formula  space group  case  functional  remark  result
copper arsenide (Cu2As)  P4/nmm  (111) top surface, current along [1-10], single crystal with fully diffuse surfaces  r2SCAN + a Boltzmann size-effect model  not checked against measurements; its bulk resistivity comes from a calculation that missed its lab check  thin-film resistivity at 295 K and 5 nm thickness 21.3 μΩ·cm; thin-film resistivity at 295 K and 10 nm thickness 16.6 μΩ·cm; thin-film resistivity at 295 K and 20 nm thickness 14.2 μΩ·cm
LuCd2  P6/mmm  (11-20) top surface, current along [0001], single crystal with fully diffuse surfaces  PBEsol + a Boltzmann size-effect model  not checked against measurements; its bulk resistivity comes from a calculation that missed its lab check; the phonons aren't converged; the lattice has imaginary phonons at 295 K in one or more functionals  thin-film resistivity at 295 K and 5 nm thickness 17.5 μΩ·cm; thin-film resistivity at 295 K and 10 nm thickness 15.2 μΩ·cm; thin-film resistivity at 295 K and 20 nm thickness 14.0 μΩ·cm
half-Heusler MgNiSb  -  (111) top surface, current along [10-1], single crystal with fully diffuse surfaces  r2SCAN + a Boltzmann size-effect model  not checked against measurements; its bulk resistivity comes from a calculation that missed its lab check  thin-film resistivity at 295 K and 5 nm thickness 20.9 μΩ·cm; thin-film resistivity at 295 K and 10 nm thickness 14.6 μΩ·cm; thin-film resistivity at 295 K and 20 nm thickness 11.3 μΩ·cm
NiSi  Pmmn  (010) top surface, current in that plane and perpendicular to [100], single crystal with fully diffuse surfaces, with the a axis shorter than b  r2SCAN + a Boltzmann size-effect model  not checked against measurements; its bulk resistivity comes from a calculation that missed its lab check  thin-film resistivity at 295 K and 5 nm thickness 13.6 μΩ·cm; thin-film resistivity at 295 K and 10 nm thickness 10.5 μΩ·cm; thin-film resistivity at 295 K and 20 nm thickness 8.78 μΩ·cm
Li-Ir-Al compound LiIrAl2  Fm-3m  averaged over orientations, single crystal with fully diffuse surfaces  r2SCAN+SOC + a Boltzmann size-effect model  not checked against measurements; its bulk resistivity comes from a calculation that missed its lab check  thin-film resistivity at 295 K and 5 nm thickness 19.9 μΩ·cm; thin-film resistivity at 295 K and 10 nm thickness 15.6 μΩ·cm; thin-film resistivity at 295 K and 20 nm thickness 13.3 μΩ·cm; thin-film resistivity at 295 K and 50 nm thickness 11.9 μΩ·cm
Au-Be compound Au2Be  I4/mmm  averaged over orientations, single crystal with fully diffuse surfaces  r2SCAN + a Boltzmann size-effect model  not checked against measurements; its bulk resistivity comes from a calculation that missed its lab check  thin-film resistivity at 295 K and 5 nm thickness 16.4 μΩ·cm; thin-film resistivity at 295 K and 10 nm thickness 12.4 μΩ·cm; thin-film resistivity at 295 K and 20 nm thickness 10.2 μΩ·cm; thin-film resistivity at 295 K and 50 nm thickness 8.94 μΩ·cm
hcp Ca  P63/mmc  (10-10) top surface, current in that plane and perpendicular to [-12-10], single crystal with fully diffuse surfaces  r2SCAN + a Boltzmann size-effect model  -  thin-film resistivity at 295 K and 5 nm thickness 15.6 μΩ·cm; thin-film resistivity at 295 K and 10 nm thickness 11.7 μΩ·cm; thin-film resistivity at 295 K and 20 nm thickness 9.41 μΩ·cm
Ni5Al3  Cmmm  (100) top surface, current in that plane and perpendicular to [001], single crystal with fully diffuse surfaces, with the a axis shorter than b  r2SCAN + a Boltzmann size-effect model  not checked against measurements; its bulk resistivity comes from a calculation that missed its lab check  thin-film resistivity at 295 K and 5 nm thickness 41.8 μΩ·cm; thin-film resistivity at 295 K and 10 nm thickness 30.8 μΩ·cm; thin-film resistivity at 295 K and 20 nm thickness 24.6 μΩ·cm
Ni-Zr-Al compound Ni2ZrAl  Fm-3m  (001) top surface, current along [110], single crystal with fully diffuse surfaces  RPBE + a Boltzmann size-effect model  not checked against measurements; its bulk resistivity comes from a calculation that missed its lab check; the lattice has imaginary phonons at 295 K in one or more functionals  thin-film resistivity at 295 K and 5 nm thickness 64.2 μΩ·cm; thin-film resistivity at 295 K and 10 nm thickness 61.7 μΩ·cm; thin-film resistivity at 295 K and 20 nm thickness 60.5 μΩ·cm
S-phase Al2CuMg  -  (100) top surface, current along [001], single crystal with fully diffuse surfaces  r2SCAN + a Boltzmann size-effect model  not checked against measurements; its bulk resistivity comes from a calculation that missed its lab check  thin-film resistivity at 295 K and 5 nm thickness 10.9 μΩ·cm; thin-film resistivity at 295 K and 10 nm thickness 8.49 μΩ·cm; thin-film resistivity at 295 K and 20 nm thickness 7.06 μΩ·cm
Au3In  Pmmn  (100) top surface, current along [001], single crystal with fully diffuse surfaces, with the a axis shorter than b  r2SCAN + a Boltzmann size-effect model  not checked against measurements; its bulk resistivity comes from a calculation that missed its lab check  thin-film resistivity at 295 K and 5 nm thickness 22.5 μΩ·cm; thin-film resistivity at 295 K and 10 nm thickness 18.0 μΩ·cm; thin-film resistivity at 295 K and 20 nm thickness 15.4 μΩ·cm
ScOs2  P63/mmc  (11-20) top surface, current along [0001], single crystal with fully diffuse surfaces  r2SCAN + a Boltzmann size-effect model  not checked against measurements; its bulk resistivity comes from a calculation that missed its lab check; the mean free path is too short for Boltzmann transport to be reliable  thin-film resistivity at 295 K and 5 nm thickness 39.5 μΩ·cm; thin-film resistivity at 295 K and 10 nm thickness 37.9 μΩ·cm; thin-film resistivity at 295 K and 20 nm thickness 37.2 μΩ·cm
B2 MgAg  Pm-3m  (110) top surface, current along [001], single crystal with fully diffuse surfaces  r2SCAN + a Boltzmann size-effect model  not checked against measurements; its bulk resistivity comes from a calculation that missed its lab check  thin-film resistivity at 295 K and 5 nm thickness 8.20 μΩ·cm; thin-film resistivity at 295 K and 10 nm thickness 6.38 μΩ·cm; thin-film resistivity at 295 K and 20 nm thickness 5.22 μΩ·cm
L10 TiGa  -  averaged over orientations, single crystal with fully diffuse surfaces  RPBE + a Boltzmann size-effect model  not checked against measurements; its bulk resistivity comes from a calculation that missed its lab check  thin-film resistivity at 295 K and 5 nm thickness 30.0 μΩ·cm; thin-film resistivity at 295 K and 10 nm thickness 24.4 μΩ·cm; thin-film resistivity at 295 K and 20 nm thickness 21.6 μΩ·cm; thin-film resistivity at 295 K and 50 nm thickness 20.0 μΩ·cm
δ′-Al3Li  Pm-3m  (111) top surface, current along [10-1], single crystal with fully diffuse surfaces  r2SCAN + a Boltzmann size-effect model  not checked against measurements; its bulk resistivity comes from a calculation that missed its lab check  thin-film resistivity at 295 K and 5 nm thickness 10.7 μΩ·cm; thin-film resistivity at 295 K and 10 nm thickness 7.91 μΩ·cm; thin-film resistivity at 295 K and 20 nm thickness 6.33 μΩ·cm
yttrium cobalt silicide (YCo2Si2)  I4/mmm  averaged over orientations, single crystal with fully diffuse surfaces  RPBE + a Boltzmann size-effect model  not checked against measurements; its bulk resistivity comes from a calculation that missed its lab check  thin-film resistivity at 295 K and 5 nm thickness 30.8 μΩ·cm; thin-film resistivity at 295 K and 10 nm thickness 23.6 μΩ·cm; thin-film resistivity at 295 K and 20 nm thickness 19.7 μΩ·cm; thin-film resistivity at 295 K and 50 nm thickness 17.4 μΩ·cm
ZrCo2Si2  I4/mmm  averaged over orientations, single crystal with fully diffuse surfaces  RPBE + a Boltzmann size-effect model  not checked against measurements; its bulk resistivity comes from a calculation that missed its lab check  thin-film resistivity at 295 K and 5 nm thickness 29.5 μΩ·cm; thin-film resistivity at 295 K and 10 nm thickness 22.6 μΩ·cm; thin-film resistivity at 295 K and 20 nm thickness 18.9 μΩ·cm; thin-film resistivity at 295 K and 50 nm thickness 16.7 μΩ·cm
tantalum boride (Ta3B2)  P4/mbm  (001) top surface, current along [100], single crystal with fully diffuse surfaces  r2SCAN + a Boltzmann size-effect model  not checked against measurements; its bulk resistivity comes from a calculation that missed its lab check  thin-film resistivity at 295 K and 5 nm thickness 38.7 μΩ·cm; thin-film resistivity at 295 K and 10 nm thickness 25.3 μΩ·cm; thin-film resistivity at 295 K and 20 nm thickness 18.0 μΩ·cm
yttrium rhodium germanide (Y2Rh3Ge)  R-3m  (10-11) top surface, current along [01-1-1], single crystal with fully diffuse surfaces  r2SCAN + a Boltzmann size-effect model  not checked against measurements; its bulk resistivity comes from a calculation that missed its lab check  thin-film resistivity at 295 K and 5 nm thickness 38.8 μΩ·cm; thin-film resistivity at 295 K and 10 nm thickness 32.2 μΩ·cm; thin-film resistivity at 295 K and 20 nm thickness 28.8 μΩ·cm
TiNi2Cu  Pmmn  (100) top surface, current in that plane and perpendicular to [001], single crystal with fully diffuse surfaces, with the a axis shorter than b  r2SCAN + a Boltzmann size-effect model  not checked against measurements; its bulk resistivity comes from a calculation that missed its lab check  thin-film resistivity at 295 K and 5 nm thickness 28.5 μΩ·cm; thin-film resistivity at 295 K and 10 nm thickness 20.3 μΩ·cm; thin-film resistivity at 295 K and 20 nm thickness 16.1 μΩ·cm
calcium silver germanide (CaAg2Ge2)  I4/mmm  (111) top surface, current along [1-10], single crystal with fully diffuse surfaces  r2SCAN + a Boltzmann size-effect model  not checked against measurements; its bulk resistivity comes from a calculation that missed its lab check  thin-film resistivity at 295 K and 5 nm thickness 33.3 μΩ·cm; thin-film resistivity at 295 K and 10 nm thickness 23.6 μΩ·cm; thin-film resistivity at 295 K and 20 nm thickness 18.5 μΩ·cm
B20 RhSi  P213  (111) top surface, current in that plane and perpendicular to [10-1], single crystal with fully diffuse surfaces  r2SCAN + a Boltzmann size-effect model  not checked against measurements; its bulk resistivity comes from a calculation that missed its lab check; leaves out conduction by topological surface states  thin-film resistivity at 295 K and 5 nm thickness 147 μΩ·cm; thin-film resistivity at 295 K and 10 nm thickness 107 μΩ·cm; thin-film resistivity at 295 K and 20 nm thickness 85.7 μΩ·cm
ruthenium boride (Ru2B3)  P63/mmc  averaged over orientations, single crystal with fully diffuse surfaces  RPBE + a Boltzmann size-effect model  not checked against measurements; its bulk resistivity comes from a calculation that missed its lab check  thin-film resistivity at 295 K and 5 nm thickness 21.4 μΩ·cm; thin-film resistivity at 295 K and 10 nm thickness 14.1 μΩ·cm; thin-film resistivity at 295 K and 20 nm thickness 10.1 μΩ·cm; thin-film resistivity at 295 K and 50 nm thickness 7.58 μΩ·cm
half-Heusler MgPdSb  -  (001) top surface, current in that plane and perpendicular to [110], single crystal with fully diffuse surfaces  r2SCAN + a Boltzmann size-effect model  not checked against measurements; its bulk resistivity comes from a calculation that missed its lab check  thin-film resistivity at 295 K and 5 nm thickness 21.1 μΩ·cm; thin-film resistivity at 295 K and 10 nm thickness 16.0 μΩ·cm; thin-film resistivity at 295 K and 20 nm thickness 13.1 μΩ·cm